Computed values

| Compound | Space group | System | Theory | Remark | Result |
|---|---|---|---|---|---|
| LiNbRhGa | F-43m | - | MACE-MPA-0 (machine-learned potential) | without LO-TO splitting | highest phonon wavenumber at q = 0 (without LO–TO splitting) 425 cm^-1 |
| Mn4FeRu3Ni4Al4 | P-43m | - | MACE-MPA-0 (machine-learned potential) | - | min. optical phonon freq. at Γ (imag. as negative) 110.1 cm^-1 |
| Mn2IrRu2PtAl2 | P-4m2, no. 115 | - | r²SCAN | - | density of states within about 0.2 eV of the Fermi energy 0.618 states/eV per atom; spin polarisation in the vicinity of the Fermi level 86.63 %; polycrystalline shear modulus in the Voigt-Reuss-Hill approximation 118.3 GPa; VRH-averaged elastic modulus E 300.4 GPa; single-crystal elastic constant C11 395.8 GPa; single-crystal elastic constant C12 96.74 GPa |
| Ba3PbW2O6F8 | P1 | on the lattice of Ba3CaW2O6F8 | HSE06 | - | calculated band gap 4.72 eV |
| KRuO3 | P21/m, no. 11 | - | r²SCAN+SOC | - | net spin moment 0.20 μB/atom |
| V6Ru7 | R-3m, no. 166 | uniaxially strained by -0.75% along [0001] | PBEsol | - | density of states within about 0.4 eV of the Fermi energy 1.094 states/eV per atom; strain energy 0.896 meV/atom; σ (uniaxial, tension positive) -2.309 GPa |
| Y2Sn3 | Cmcm, no. 63 | - | rMS-RPBEl | doubtful: it includes the strain energy of another functional's geometry | formation energy from the elements -0.58 eV per atom |
| LaAg2GeSb | P4/nmm | - | SCAN | doubtful: it includes the strain energy of another functional's geometry | formation energy from the elements -0.55 eV per atom |
| AlHf2NbO8 | I-4m2, no. 119 | - | r²SCAN | - | harmonic mean of the directional hole effective masses 2.104 mₑ; optical transition energy (median) 8.674 eV |
| Ta2Pt3 | Immm, no. 71 | - | PET-MAD-S 1.6 (machine-learned potential) | - | polycrystalline shear modulus in the Voigt-Reuss-Hill approximation 96.60 GPa; VRH-averaged elastic modulus E 253.4 GPa; polycrystalline Poisson's ratio ν (Hill average) 0.311; polycrystalline P-wave velocity 4.234 km s⁻¹; polycrystalline shear wave velocity 2.216 km s⁻¹; Debye characteristic temperature from elastic data 292.9 K |
| Sn3Zn2CdSe3Te3 | P31m, no. 157 | - | PET-MAD-S 1.6 (machine-learned potential) | - | cell volume per atom 30.0 Å3/atom |
| Hf3PtS7Se | P3m1, no. 156 | - | LDA | - | cell volume per atom 20.2 Å3/atom |
| NaAg3HfTe4 | P-43m | +2.4% uniaxial strain along [001], other dimensions held | PBEsol | - | effective mass of electrons 0.46 mₑ |
| Fe4MnPd2Ni | P4/mmm | - | MACE-MPA-0 (machine-learned potential) | - | cell volume per atom 13.0 Å3/atom |
| Zr4Ir2Co | R-3m, no. 166 | under an applied pressure of 16 GPa | r²SCAN | - | density of states within about 0.2 eV of the Fermi energy 0.525 states/eV per atom; spin polarisation in the vicinity of the Fermi level 27.05 %; maximum local spin moment 1.420 μ_B |
| Cr2PdTe6 | P-31m, no. 162 | uniaxially strained by +0.5% along [11-20] | rev-vdW-DF2 | - | ⟨ε_⊥⟩ -0.207 % |